[RPBE//rev-vdW-DF2] BCl3* → BCl2* + Cl* on Mo(321) precovered with 23.4 B/nm², 1.11 nm² cell (remark: the layer has a lower arrangement that the search missed; the saddle has no imaginary mode on a rigid slab; the surface itself rearranges; counts from the reactant's rearranged layer): transition-state level on the energy profile, with the gas-phase reactant as zero = 0.26 eV
[optB88-vdW//rev-vdW-DF2] reaction Ru(PhEt)(chd)* → Ru(chd)* + PhEt* on Ru(0001) precovered with 10.1 H per nm², 1.59 nm² cell, PhEt: ethylbenzene, chd: 1,3-cyclohexadiene (remark: the same calculation in rev-vdW-DF2 missed its lab check on clean surfaces' barriers; the search may have missed a lower arrangement of the layer; the path may rise further; any barrier to entering the layer is left out; only an estimate, as no saddle converged): transition-state level on the energy profile, with the gas-phase reactant as zero = -0.24 eV